Calculated properties

According to LDA, a perovskite (SrHfO3)_8 cell with Zn occupying 1 and Nb occupying 2 of the Hf positions (lowest-energy configuration found, zero stress, space group P-1, pseudocubic axes with a ≤ b ≤ c) (remark: not checked against measurements) has a lattice parameter a of 3.995 Å, a b lattice parameter of 4.007 Å, a cell length c of 4.016 Å, a volume per f.u. of 64.29 Å3, an average cation–anion–cation bond angle between linked octahedra of 157.3 degrees and a maximum deviation of the cell angles from 90° of 0.3 degrees.